Computed values

* orthorhombic NiFe [Cmmm, #65], (010) face, 10.8 Å film: DFT (PBE) surface energy σ 2.23 J/m²
* rhombohedral ordered Sn0.25Si0.25Ge0.5 [R3m, #160], (11-20) face, 8.2 Å film, hydrogen-capped: DFT (PBE) (remark: doubtful: it includes the strain energy of another functional's geometry) surface energy γ relative to the bulk crystal and gas-phase H2 0.213 J/m²
* orthorhombic manganese selenate [Cmcm, #63]: r2SCAN+rVV10 (remark: not the ground state) max. atomic spin moment ms 4.101 Bohr magnetons [expt.: ordered moment 4.76 μB (α, NiSO4 type, for Mn, 5 K, neutron diffraction)]
* trigonal Sn3PtTe8 [P-3m1, #164], (10-10) face, 3.7 Å film: DFT (r2SCAN) (remark: doubtful: the gap is so narrow that the bands may be crossed or inverted) calculated VBM–CBM gap 0.11 eV
* monoclinic TiTaSi4 [P21/m, #11], bismuth substitutional on silicon (BiSi) (site 2 of 4), 6.25% Bi: DFT (PBEsol) DOS within ~0.4 eV of EF 0.461 states/eV per atom
* MgCdCl4, neutral Mg vacancy in a sheet, 24-atom cell: DFT (PBEsol) ionization potential (IP) 7.94 eV
* Sb2Se2Te, arsenic substitutional on tellurium (AsTe) in a sheet, 14.3% As: hybrid DFT (HSE06) electron affinity (EA) 5.77 eV
* cubic ordered Mo0.75W0.25O3 [Im-3m, #229]: CHGNet 0.3.0 (machine-learned potential) Debye temperature (elastic) 618.9 K